With DFT (PBEsol), we obtain for TaNb3N4O4 in #8 a min. optical phonon freq. at Γ (imag. as negative) of 69.13 cm^-1.